Q: What does r2SCAN+rVV10 give for NH3 adsorbed on bare tetragonal W2N(001), of the β-Mo2N type (coverage 0.68 per nm², intact) (remark: the surface is metastable, as it has a lower form)?
A: The net Bader charge on the adsorbate is 0.07 e and the work function change on adsorption is -0.48 eV.

Q: What does rev-vdW-DF2 give for atomic Cl adsorbed on Mo(110) precovered with 8.0 Cl per nm² (1.12 nm² cell) (remark: the layer rearranges into a higher form than its reference, and a lower one may exist)?
A: The net Bader charge on the adsorbate is -0.55 e, the work function change on adsorption is 0.04 eV and the highest harmonic wavenumber of the adsorbate is 235 cm-1.

Q: What does r2SCAN+rVV10 give for atomic O adsorbed on hydroxylated α-Al2O3(0001), with 5.1 terminal OH and 5.1 bridging OH per nm² (coverage 0.73 per nm²) (remark: a bond of the surface opens)?
A: The net Bader charge on the adsorbate is -0.98 e, the vacuum level shift on adsorption is -0.49 eV and the magnitude of the adsorbate's Hirshfeld spin moment is 0.00 μB.

Q: What does r2SCAN+rVV10 give for HNEt2 adsorbed on α-quartz SiO2(0001) with 9.7 geminal silanols per nm² (coverage 0.70 per nm², intact) (remark: at best metastable, as a reacted form is lower in r2SCAN+rVV10)?
A: The net Bader charge on the adsorbate is 0.13 e and the vacuum level shift on adsorption is -0.87 eV.

Task: estimate the rev-vdW-DF2 result for CHNH$_{2}$ on the (0001) surface of cobalt.
Answer: net Bader charge on the adsorbate -0.32 e, work function change on adsorption (one adsorbate per 0.85 nm²) -1.02 eV and highest harmonic wavenumber of the adsorbate 3454 cm-1

Q: What does rev-vdW-DF2 give for Ir(CH3C(O)CC(CH3)O)(cod) adsorbed on Ir(111) (cod: 1,5-cyclooctadiene)?
A: The net Bader charge on the adsorbate is -0.11 e, the work function change on adsorption (one adsorbate per 1.61 nm²) is -1.27 eV and the highest harmonic wavenumber of the adsorbate is 3087 cm-1.

Q: What does r2SCAN+rVV10 give for HfCl$_{4}$ adsorbed on θ-TaN(0001) terminated by a complete layer of NH at the sites of the next N (molecular adsorption, coverage 1.12 nm⁻²) (remark: an idealized termination)?
A: The net Bader charge on the adsorbate is -0.19 e and the work function change on adsorption is 3.34 eV.

Task: estimate the rev-vdW-DF2 result for Ru(PF3)4 adsorbed on Ru(0001) precovered with 7.5 O per nm² (1.59 nm² cell) (remark: an adsorbed state may be short-lived).
Answer: net Bader charge on the adsorbate -0.14 e, work function change on adsorption -0.23 eV and highest harmonic wavenumber of the adsorbate 880 cm-1

Task: estimate the rev-vdW-DF2 result for Ti(C2H5)F3 adsorbed on Al-terminated Al3Ti(110).
Answer: net Bader charge on the adsorbate -1.95 e, work function change on adsorption (one adsorbate per 1.4 nm²) -0.09 eV and highest harmonic wavenumber of the adsorbate 3002 cm-1

Task: estimate the rev-vdW-DF2 result for BN on the (211) surface of rhodium.
Answer: net Bader charge on the adsorbate -0.38 e, work function change on adsorption (one adsorbate per 1.07 nm²) 0.19 eV and highest harmonic wavenumber of the adsorbate 1103 cm-1

Q: What does r2SCAN+rVV10 give for SiH$_{4}$ on Cl-terminated Si$_{0.5}$Ge$_{0.5}$(100)-(2×1), with one Cl per dimer atom (molecular adsorption, coverage 0.82 nm⁻²) (remark: one random arrangement of the alloy)?
A: The net Bader charge on the adsorbate is 0.01 e and the vacuum level shift on adsorption is 0.01 eV.

Q: What does rev-vdW-DF2 give for atomic P adsorbed on Al/Ni-terminated NiAl(110)?
A: The net Bader charge on the adsorbate is -1.04 e, the work function change on adsorption (one adsorbate per 0.94 nm²) is 0.13 eV and the highest harmonic wavenumber of the adsorbate is 273 cm-1.

Task: estimate the r2SCAN+rVV10 result for AlMe2(OiPr) adsorbed on β-Si3N4(0001) with 6.0 OH and 6.0 NH per nm² (molecular adsorption, coverage 0.67 nm⁻²) (remark: the surface is metastable, as it has a lower form).
Answer: net Bader charge on the adsorbate 0.09 e and vacuum level shift on adsorption -0.23 eV

Q: What does rev-vdW-DF2 give for Ni(CH3N(CH3)CH2C(CH3)O) adsorbed on Ni-terminated δ-Ni2Si(100) (axes b < a < c)?
A: The net Bader charge on the adsorbate is -0.10 e, the work function change on adsorption (one adsorbate per 1.05 nm²) is -0.92 eV and the highest harmonic wavenumber of the adsorbate is 3044 cm-1.

Task: estimate the r2SCAN+rVV10 result for HexSH adsorbed on Si(100)-(2×1), with one OH and one H on each dimer, and every OH on the same side of the row (molecular adsorption, coverage 0.85 nm⁻²).
Answer: net Bader charge on the adsorbate 0.04 e and vacuum level shift on adsorption -0.06 eV

Q: What does rev-vdW-DF2 give for SiCl$_{2}$SiCl$_{3}$/NbSi$_{2}$(10$\bar{1}$2) (Si-terminated)?
A: The net Bader charge on the adsorbate is -0.48 e, the work function change on adsorption (one adsorbate per 1.53 nm²) is 0.39 eV and the highest harmonic wavenumber of the adsorbate is 564 cm-1.